Task: estimate the r²SCAN+rVV10 result for K4BaP2 (R3m).
Answer: density 2.53 g/cm³, energy above competing phases 5 meV/atom and cohesive energy 2.45 eV/atom

Q: What does DFT (r2SCAN) give for pyrite-type palladium diantimonide?
A: The density is 8.37 g/cm³, the energy above competing phases is -41 meV/atom, the cohesive energy is 3.41 eV/atom and the states at Fermi level is 0.29 per eV per atom.
Experimentally, it has a density of 8.625 g/cm³ (pyrite, 298 K).

Task: estimate the DFT (r2SCAN) result for SnNbSe2 (P-6m2).
Answer: density 6.46 g/cm³, energy above competing phases 24 meV/atom, cohesive energy 4.44 eV/atom and states at Fermi level 0.31 per eV per atom

Q: What does r²SCAN+rVV10 give for Y2PCl2 (No. 166)?
A: The density is 3.77 g/cm³, the energy above competing phases is -57 meV/atom, the cohesive energy is 5.27 eV/atom and the states at Fermi level is 0.24 per eV per atom.

Task: estimate the DFT (PBEsol) result for ThCr2Si2-type SrCo2Si2.
Answer: density 5.46 g/cm³ and states at Fermi level 0.38 per eV per atom

Q: What does r²SCAN+rVV10 give for BeBP3O10 (No. 4)?
A: The density is 2.14 g/cm³ and the cohesive energy is 5.75 eV/atom.

Q: What does DFT (r2SCAN) give for Nd2TiO3S2 (No. 71)?
A: The density is 5.60 g/cm³ and the energy above competing phases is 157 meV/atom.

Q: What does r²SCAN+rVV10 give for KSbP2S6 (No. 4)?
A: The density is 2.88 g/cm³ and the cohesive energy is 3.51 eV/atom.

Q: What does DFT (r2SCAN) give for AlSiTe3 (No. 148)?
A: The density is 4.78 g/cm³ and the cohesive energy is 3.35 eV/atom.

Task: estimate the DFT (r2SCAN) result for CuSc3SiS7 (No. 173).
Answer: density 3.41 g/cm³, energy above competing phases 89 meV/atom and cohesive energy 4.96 eV/atom

Task: estimate the DFT (r2SCAN) result for ZrHgCd (F-43m).
Answer: density 9.47 g/cm³, energy above competing phases 135 meV/atom and cohesive energy 2.46 eV/atom

Q: What does r²SCAN+rVV10 give for RbNbSe2S (No. 36)?
A: The density is 4.45 g/cm³, the cohesive energy is 4.39 eV/atom and the states at Fermi level is 0.12 per eV per atom.

Task: estimate the DFT (r2SCAN) result for GeF3 (No. 4).
Answer: density 3.71 g/cm³, energy above competing phases 3 meV/atom and cohesive energy 4.06 eV/atom

Q: What does r²SCAN+rVV10 give for AcTe2 (No. 129)?
A: The density is 7.76 g/cm³, the energy above competing phases is 8 meV/atom, the cohesive energy is 4.63 eV/atom and the states at Fermi level is 0.16 per eV per atom.

Task: estimate the r²SCAN+rVV10 result for sodium cuprate(III) (No. 12).
Answer: density 4.43 g/cm³, energy above competing phases -87 meV/atom and cohesive energy 3.93 eV/atom

Q: What does DFT (r2SCAN) give for Ta2W2Al11 (No. 12)?
A: The density is 7.43 g/cm³, the energy above competing phases is 24 meV/atom, the cohesive energy is 5.02 eV/atom and the states at Fermi level is 0.38 per eV per atom.

Task: estimate the vdW-DF3-opt2 result for LiW2N4H3 (No. 160).
Answer: density 8.64 g/cm³

Task: estimate the DFT (PBE) result for YTe5 (No. 129).
Answer: density 5.92 g/cm³, energy above competing phases 42 meV/atom, cohesive energy 3.29 eV/atom and states at Fermi level 0.46 per eV per atom

Task: estimate the r²SCAN+rVV10 result for Sc2OCl2 (No. 166).
Answer: density 3.09 g/cm³, energy above competing phases 1 meV/atom, cohesive energy 5.48 eV/atom and states at Fermi level 0.28 per eV per atom

Q: What does DFT (r2SCAN) give for EuS2 (No. 140)?
A: The density is 5.32 g/cm³, the energy above competing phases is 82 meV/atom, the cohesive energy is 4.32 eV/atom and the states at Fermi level is 0.06 per eV per atom.

Task: estimate the DFT (r2SCAN) result for LuGaF6 (P21/c).
Answer: density 4.99 g/cm³, energy above competing phases 28 meV/atom and cohesive energy 5.17 eV/atom

Q: What does DFT (r2SCAN) give for Li9Al3B16 (No. 166)?
A: The density is 1.81 g/cm³, the cohesive energy is 4.60 eV/atom and the states at Fermi level is 0.197 per eV per atom.

Q: What does DFT (r2SCAN) give for In2(BF4)F (No. 58)?
A: The density is 4.11 g/cm³, the energy above competing phases is 23 meV/atom and the cohesive energy is 4.41 eV/atom.

Q: What does r²SCAN+rVV10 give for TlScSe2 (No. 166)?
A: The density is 6.59 g/cm³ and the cohesive energy is 4.45 eV/atom.

Task: estimate the DFT (r2SCAN) result for PdV2O6 (P2/m).
Answer: density 3.64 g/cm³, energy above competing phases 52 meV/atom and cohesive energy 5.39 eV/atom

Task: estimate the r²SCAN+rVV10 result for Tl2BaS2 (No. 166).
Answer: density 6.56 g/cm³, energy above competing phases 4 meV/atom and cohesive energy 3.84 eV/atom

Task: estimate the r²SCAN+rVV10 result for Rh2IrPt4Cu2 (No. 107).
Answer: density 17.40 g/cm³, energy above competing phases 22 meV/atom, cohesive energy 5.87 eV/atom and states at Fermi level 0.94 per eV per atom

Task: estimate the r²SCAN+rVV10 result for KGe3P3 (No. 26).
Answer: density 3.30 g/cm³, energy above competing phases 9 meV/atom and cohesive energy 3.64 eV/atom

Task: estimate the r²SCAN+rVV10 result for mercurous molybdate (No. 13).
Answer: density 7.15 g/cm³, energy above competing phases 51 meV/atom and cohesive energy 4.05 eV/atom

Q: What does r²SCAN+rVV10 give for rhombohedral germanium monotelluride (treated as non-magnetic)?
A: The density is 6.12 g/cm³ and the cohesive energy is 3.33 eV/atom.
Experimentally, GeTe (R3m) has a density of 6.14 g/cm³ and a cohesive energy of 589 kJ/mol, or 3.05 eV per atom (heats of formation).

Q: What does r²SCAN+rVV10 give for Al3AsSe2S (No. 38)?
A: The density is 3.48 g/cm³, the energy above competing phases is 17 meV/atom and the cohesive energy is 4.18 eV/atom.

Task: estimate the DFT (r2SCAN) result for RhZr2N2 (No. 139).
Answer: density 8.25 g/cm³, cohesive energy 6.92 eV/atom and states at Fermi level 0.276 per eV per atom